Calculated properties

Compound, Symmetry, System, Method, Computed energy gap [eV]
tetragonal CoRuTaTi(110), P4mm, 4.4 Å slab, PBE, 0.00